DFT results

r2SCAN+rVV10 run on clean W(110) surface, ethanethiol adsorbed, slab cell with a surface area of 1.13 nm² finished: minimum S(molecule)–W(surface) distance = 2.42 Å, total Bader charge of the adsorbed molecule = -0.20 e